Task: estimate the ωB97X-D3(BJ) result for a ligand-exchange intermediate for TiBr4(g) + Al(C2H5)3(g) → Ti(C2H5)Br3(g) + Al(C2H5)2Br(g) (singlet spin state, old bonds retained alongside the new).
Answer: Ti-Br internuclear distance for the bond broken in going from reactants to products 2.71 Å, Mayer bond index of the Ti-Br bond that the reaction cleaves 0.55, Al-C internuclear distance for the bond broken in going from reactants to products 2.03 Å, Mayer bond index of the Al-C bond that the reaction cleaves 0.65, r(Ti–C) for the bond made in the reaction 2.44 Å and MBO(Ti–C) for the bond formed during the reaction 0.51

Q: What does ωB97X-D3(BJ) give for the homogeneous gas-phase protolytic reaction between TiBr4 and HI producing TiBr3I and HBr?
A: The length of the first reactant's titanium–bromine bond undergoing reaction is 2.30 Å, the MBO(Ti–Br) for the reacting bond in the first reactant is 1.24, the q(Ti) (Hirshfeld, reactant 1) is 0.30 e, the reacting H-I bond distance in reactant 2 is 1.61 Å and the H-I Mayer BO (reacting bond, reactant 2) is 0.99.